Crystal	Case	Theory	Q_Bader(Si), mean [e]	Q_Bader(Zr), mean [e]	Q_Bader(Sn), mean [e]	Q_Bader(O), mean [e]
tetragonal P42/nmc ZrO2 with Si and Sn substituting 3.12% and 3.12% of the cations, respectively	stress-free, Zr30SiSnO64 SQS supercell, one configuration	r2SCAN+rVV10	3.30	2.70	2.59	-1.36